GGA-PBE gives NbW (space group P4/mmm) (at the lattice parameters of NbRu) a DOS near E_F (about ±0.2 eV) of 0.547 states/eV per atom and an average v_F of 8.873 10⁵ m/s.
optB88-vdW predicts that TiPdSi2 (space group P21/m) (at 6 GPa) has a DOS near E_F (about ±0.2 eV) of 0.341 states/eV per atom.
r²SCAN gives ZrNbNi2 (space group Pm) (-2.4% uniaxial strain along [010]) a DOS near E_F (about ±0.2 eV) of 1.007 states/eV per atom, an average v_F of 2.169 10⁵ m/s, a ΔE vs. the undeformed cell of 3.486 meV atom⁻¹ and an axial stress under uniaxial loading (tensile positive) of -2.859 GPa.
GGA-PBEsol gives MnPdNi2 (space group R3m) (remark: not the ground state) a DOS near E_F (about ±0.2 eV) of 1.724 states/eV per atom, an average v_F of 2.093 10⁵ m/s, an electron spin polarization in an energy window around E_F of -4.18 % and a largest on-site spin moment of 1.953 μB.
GGA-PBE gives CSi3 (space group R3m) (-2.4% equibiaxial strain in (0001)) a DOS near E_F (about ±0.2 eV) of 0.219 states/eV per atom, an average v_F of 7.806 10⁵ m/s and an average in-plane normal stress (+ tensile, − compressive) of -1.729 GPa.
LDA gives Ta2NbC3 (space group P-6m2) a DOS near E_F (about ±0.2 eV) of 0.827 states/eV per atom.
r²SCAN predicts that Ta2CS (space group R-3m) has a DOS near E_F (about ±0.2 eV) of 0.360 states/eV per atom and an average v_F of 5.540 10⁵ m/s.
LAK gives Mn2FeCo (space group Pmm2) (remark: doubtful) a DOS near E_F (about ±0.2 eV) of 1.089 states/eV per atom and an average v_F of 2.788 10⁵ m/s.
r²SCAN predicts that CuCdSn2O6 (space group R3) has a DOS near E_F (about ±0.2 eV) of 0.352 states/eV per atom, an electron spin polarization in an energy window around E_F of -100 % and a largest on-site spin moment of 0.672 μB.
r²SCAN predicts that W (space group Fm-3m) has a DOS near E_F (about ±0.2 eV) of 1.227 states/eV per atom and an average v_F of 4.857 10⁵ m/s.
LDA gives hcp Hf a DOS near E_F (about ±0.2 eV) of 0.812 states/eV per atom.
GFN1-xTB (tight binding) gives a sheet of NbW2S6 (+1% biaxial strain in its plane) a DOS near E_F (about ±0.2 eV) of 0.626 states/eV per atom, a ΔE vs. the undeformed cell of 1.996 meV atom⁻¹ and a mean in-plane 2D stress (positive = tensile) of 1.050 N/m.